Computed values

HSE06 predicts that α-Cr2O3 (on the r2SCAN+U structure) (remark: on the structure from r²SCAN+U) has an electronic permittivity of 5.23. When it is measured, the electronic permittivity is 6.5 (square of refractive index).
r2SCAN+rVV10 with independent particles and G0W0's gap gives orthorhombic Sb2S3 (on the r2SCAN+rVV10 structure) an electronic permittivity of 11.2. Measurements on it find an electronic permittivity of 7.2 (in the basal plane, 320 K, infrared reflectance).
r2SCAN predicts that Ca4PrO(BO3)3 (Cm) (on the r2SCAN+rVV10 structure) has an electronic permittivity of 3.06.
HSE06 gives orthoferrite TmFeO3 (on the r2SCAN+U structure) (remark: on the structure from r²SCAN+U) an electronic permittivity of 4.93.